DFT results

The (110) surface of TaPdZn2 (space group P4/mmm) (6.1 Å film) was studied in HSE12, where its calculated energy band gap equals 0.00 eV.